Task: estimate the r2SCAN+rVV10 result for (diisopropylamino)silane adsorbed on a full inhibitor layer of (dimethylamino)trimethylsilane (bound by SiMe3(NMe2) → SiC5H14N* + ½ H2; 2.0 per nm²), less one molecule per cell, on clean W(110) (1.48 nm² periodic slab model).
Answer: shortest adsorbate–surface Si–W distance (Si of the adsorbate, W of the surface) 2.52 Å, vertical position of the precursor's Si atom relative to the topmost non-hydrogen atom of the unperturbed layer, positive above -2.9 Å and q$_{Bader}$ of the adsorbed molecule -0.81 e